Formula	System	Method	Remark	Initial-state O 1s binding-energy shift (relative to its element's mean in the defect-free film) [eV]	Initial-state O 1s binding-energy shift (relative to the same atom without the defect) [eV]
amorphous form of InGaZnO4	O atom (bonded to 2 In, 1 Ga and 1 Zn; 2.97 Å from the defect) at an O vacancy holding one H (charge -1; as H on metal; the missing O was bonded to 3 In and 1 Zn; nearest metals Zn at 1.7 Å, In at 2.0 Å, In at 2.3 Å, In at 2.3 Å and Zn at 3.0 Å)	r²SCAN	not checked against measurements; a learned potential made the glass; it may ionize in a larger cell; metals trap two of the electrons, and in HSE06 such forms are almost never as stable as charge +1; without the cell's charged background, about 0.2 eV higher per unit of positive charge; with the core hole its sign may differ	0.01	-0.06